DFT results

With HSE06, we obtain for B on Ga's site next to In on Ga's site in wurtzite GaN in P63mc (charge +1, spin 1/2, about C1 symmetry, nucleus: B with 3 N at 1.51 to 1.54 Å, part of the defect, 2.78 Å from the atom with the most spin) a quadrupole coupling eQVzz/h of ¹¹B of 3.71 MHz, a field-gradient asymmetry η of 0.04, a net spin on the atom (in its Voronoi cell) of 0.000 electrons and a net p spin on the atom (in its PAW sphere) of -0.005 electrons.

Calculations on Al on Si's site next to B on Si's site in 4H-SiC in P63mc (4H polytype, charge -1, spin 1/2, on the hexagonal site of Si and the quasi-cubic site of Si, about Cs symmetry, nucleus: B with 3 C at 1.60 to 1.66 Å, part of the defect, 2.5 Å from the atom with the most spin) with r2SCAN on HSE06 geometries yield a quadrupole coupling eQVzz/h of ¹¹B of 3.76 MHz and a net spin on the atom (in its Voronoi cell) of 0.000 electrons.

Calculations on O on N's site next to Si on B's site in h-BN in P63/mmc (at the measured lattice, charge -1, spin 1/2, about C1 symmetry, nucleus: B with 3 N at 1.43 to 1.46 Å, 2.98 Å from the atom with the most spin) with HSE06 (remark: this charge is never the stable one) yield a quadrupole coupling eQVzz/h of ¹¹B of 3.62 MHz, a field-gradient asymmetry η of 0.19, a net spin on the atom (in its Voronoi cell) of 0.048 electrons, a net s spin on the atom (in its PAW sphere) of 0.001 electrons and a net p spin on the atom (in its PAW sphere) of 0.009 electrons.

With r2SCAN on HSE06 geometries, we obtain for a complex of substitutional boron on the magnesium site and substitutional scandium on the magnesium site in MgO (charge +1, spin 1/2, about Cs symmetry, nucleus: B with 3 O at 1.53 to 1.54 Å and 3 Mg at 2.53 Å, part of the defect and with the most spin) a quadrupole coupling eQVzz/h of ¹¹B of -1.51 MHz and a net spin on the atom (in its Voronoi cell) of 0.658 electrons.

With DD-PBE0 on HSE06 geometries, we obtain for a complex of substitutional boron on the silicon site and substitutional fluorine on the oxygen site in hafnon (HfSiO4) (charge -1, spin 1/2, about Cs symmetry, nucleus: B with 3 O at 1.44 to 1.46 Å, part of the defect and with the most spin) (remark: this charge is never the stable one; the sign means little, as η is near 1) a quadrupole coupling eQVzz/h of ¹¹B of -0.57 MHz.